r2SCAN+rVV10 predicts that an isolated copper adatom on the (110) surface of tungsten subjected to 1.5% tensile biaxial strain has a nearest W neighbor distance at the minimum-energy binding site of 2.49 Å, an elevation above the unadsorbed surface's outermost atom at the energetically lowest site of 1.84 Å, a Bader charge at the preferred adsorption site of -0.25 e and a magnitude of the Hirshfeld atomic spin population N↑ − N↓ of the adatom at the minimum-energy site of 0.00 μ_B.